First-principles data

Task: estimate the PBEsol result for Al3Ag5 (#65).
Answer: room-temperature resistivity 9 μΩ cm

Task: estimate the r2SCAN result for Rh4VMg3 (#166).
Answer: room-temperature resistivity 18 μΩ cm

Task: estimate the r2SCAN result for Al2Cu5Au (#139).
Answer: room-temperature resistivity 6 μΩ cm

Q: What does r2SCAN give for MoZr4HfN6 (#156)?
A: The room-temperature resistivity is 134 μΩ cm.